Calculated properties

Within hybrid DFT (HSE06), the (110) surface of Cs2NaTiF6 (Fm-3m) (9.3 Å film) is found to have a net magnetic moment μ of 0.10 μB per atom.

A (110) slab of Co4 Ni1 Pd2 Pt3 (P4/mmm, #123) (5.6 Å film) was studied in DFT (PBEsol), where its net magnetic moment μ equals 1.08 μB per atom.

Within hybrid DFT (HSE06), a (101) slab of Al3 Co2 Zn1 (P4/mmm, #123) (10.9 Å film) is found to have a net magnetic moment μ of 0.34 μB per atom.

A (10-11) slab of Co6 Ru1 (R-3, #148) (12.4 Å film) was studied in hybrid DFT (HSE06), where its net magnetic moment μ equals 1.90 μB per atom.

The (100) surface of SrCo2Ga2 (I4/mmm) (4.1 Å film) was studied in DFT (r2SCAN), where its net magnetic moment μ equals 0.65 μB per atom.

Ag1 Al4 Co4 Cu3 Ni4 (Immm, #71) was studied in HSE03, where its net magnetic moment μ equals 0.43 μB per atom.

A (110) film of RuCo2Al (about 8 Å thick) was studied in HSEsol, where its net magnetic moment μ equals 1.28 μB per atom.

Ga4 Mn5 Zn1 (P4/mmm, #123) was studied in DFT-LDA, where its net magnetic moment μ equals 1.24 μB per atom.